DFT results

1. GaMg$_{2}$SbN$_{4}$ (Pmn2$_{1}$, no. 31), Sb monovacancy: r²SCAN with HSE06 band edges transition level above valence band (+3/+2) 1.23 eV, transition level below conduction band (+3/+2) 1.41 eV, transition level above valence band (+2/+1) 1.48 eV, transition level below conduction band (+2/+1) 1.16 eV
2. orthorhombic Sr$_{2}$Si (Pnma, no. 62), N replacing Si: HSE transition level above valence band (+1/0) 0.62 eV, transition level below conduction band (+1/0) 0.19 eV
3. monoclinic HfO$_{2}$, complex of N replacing O and an O monovacancy: r²SCAN (remark: the host may rearrange around N_O–v_O(+5)) transition level above valence band (+5/+4) 0.14 eV
4. GaZnON (Pca2$_{1}$, no. 29), Li replacing Zn: r²SCAN with HSE06 band edges (remark: further charges may be stable) transition level above valence band (0/-1) 0.89 eV, transition level below conduction band (0/-1) 1.78 eV
5. Cu$_{2}$Mg$_{2}$Sr$_{3}$As$_{4}$ (P$\bar{3}$m1, no. 164), H interstitial defect: r²SCAN with HSE06 band edges transition level above valence band (0/-1) 0.02 eV, transition level below conduction band (0/-1) 0.98 eV
6. HgMg$_{3}$Se$_{4}$ (Pmn2$_{1}$, no. 31), Se antisite on the Hg site: r²SCAN+rVV10 with HSE06 band edges transition level above valence band (+2/+1) 0.37 eV, transition level below conduction band (+2/+1) 2.20 eV, transition level above valence band (+1/0) 0.75 eV, transition level below conduction band (+1/0) 1.82 eV, transition level above valence band (0/-2) 1.90 eV, transition level below conduction band (0/-2) 0.67 eV
7. AlIn$_{7}$As$_{8}$ (F$\bar{4}$3m, no. 216), As self-interstitial: HSE transition level above valence band (+3/+2) 0.12 eV, transition level below conduction band (+3/+2) 0.57 eV, transition level above valence band (+2/+1) 0.15 eV, transition level below conduction band (+2/+1) 0.54 eV, transition level above valence band (+1/0) 0.33 eV, transition level below conduction band (+1/0) 0.37 eV
8. hexagonal La$_{2}$O$_{3}$ (P$\bar{3}$m1, no. 164), complex of Hf replacing La and Si replacing La: PBE0 (remark: the host may rearrange around Hf_La–Si_La(+4); the host may rearrange around Hf_La–Si_La(+5)) transition level above valence band (+5/+4) 0.76 eV
9. DyNaSe$_{2}$ (R$\bar{3}$m, no. 166), F replacing Se: r²SCAN+rVV10 with HSE06 band edges (remark: 4f levels left out) transition level above valence band (+1/0) 2.58 eV, transition level below conduction band (+1/0) 0.04 eV
10. scheelite-type BaMoO4 (I41/a), Mo vacancy: HSE transition level above valence band (+2/+1) 1.63 eV, transition level below conduction band (+2/+1) 3.95 eV, transition level above valence band (+1/0) 2.67 eV, transition level below conduction band (+1/0) 2.91 eV, transition level above valence band (0/-1) 3.94 eV, transition level below conduction band (0/-1) 1.64 eV
11. elpasolite ErNaCs$_{2}$Cl$_{6}$, Ba replacing Cs: r²SCAN+rVV10 with HSE06 band edges (remark: further charges may be stable; 4f levels left out) transition level above valence band (+1/0) 5.40 eV, transition level below conduction band (+1/0) 1.32 eV
12. CdHgMg$_{2}$S$_{4}$ (I$\bar{4}$2m, no. 121), In replacing Cd: HSE transition level above valence band (+1/0) 2.55 eV, transition level below conduction band (+1/0) 0.04 eV